Compound	Symmetry	Case	Method	Work function [eV]
Fe2Co	I4/mmm	(116) surface	DFT-r2SCAN	4.1
TaSe3	P21/m	(20-1) surface	r2SCAN+D4	5.4
Ni₄Pd₂In₂N(112) slab	No. 139	NSP calculation	DFT-r2SCAN	4.6
TiSi(310) slab	No. 62	-	DFT-r2SCAN	4.4
cubic Ho₂Ge₂O₇(211) slab	-	-	DFT-r2SCAN	5.1
W₅N₆(11-21) slab	No. 193	-	r2SCAN+rVV10	4.8
Ni₃ZnGa₂(0001) slab	No. 191	alternative termination, non-spin-polarized	DFT-r2SCAN	4.3
Pd₈Au₇In₃(911) slab	No. 65	-	r2SCAN+rVV10	5.0
Pt₄Cu₃Hg₂(010) slab	No. 65	-	DFT-r2SCAN	4.4
B2 PdCu(211) slab	-	-	DFT-r2SCAN	4.8
Y2Pd	Pnma	(210) surface	DFT-PBEsol	3.4
CoNi₁₂Ga₂Sb(001) slab	No. 123	-	DFT-r2SCAN	4.3
ZrWMo(011) slab	No. 74	-	DFT-PBEsol	3.2
orthorhombic Mn₂B(100) slab	-	-	DFT-r2SCAN	4.5
CsRu₂Si₂(001) slab	No. 139	-	DFT-r2SCAN	1.0
W₃Al(111) slab	No. 223	-	DFT-r2SCAN	4.3
Ho₂Ni₂Pb(010) slab	No. 65	NSP calculation	DFT-r2SCAN	4.6
TiPt2	Immm	(013) surface	DFT-r2SCAN	4.8
ZrRuIr₂(212) slab	No. 123	-	DFT-r2SCAN	4.3
Hf2TaW3	P-3m1	(0001) surface	DFT-r2SCAN	3.9
Zr₃Ta₂Ga₃C(011) slab	No. 63	-	DFT-r2SCAN	3.8
HfGe2	Cmcm	(021) surface	DFT-r2SCAN	4.7
Tm₃Pt₂Ga₉(110) slab	No. 71	-	DFT-r2SCAN	3.7
PdInSn	Cmce	(311) surface	DFT-r2SCAN	4.3